Calculated properties

According to GGA-PBEsol, interstitial Hf in Si2N2O in Cmc21 (in the lowest form on its migration path) (remark: not checked against measurements) has a relaxation volume (charge +2, Fermi level at the valence band top) of -0.1 Å³ and a relaxation volume (charge +2, Fermi level at the conduction band bottom) of 20.7 Å³.